Calculated properties

Si(110), with one H on each top Si atom, after adsorbing 2.4 HCl per nm², 1.25 nm² cell by r2SCAN+rVV10 (remark: a rebuilt layer, which a real surface needn't reach; from a provisional projection) → initial mean ICOHP of intact Si–Si backbonds, surface Si later bonded to 1 added H -5.54 eV, mean ICOHP of the intact Si–Si back bonds after modification, for surface Si bonded to 1 added H -5.57 eV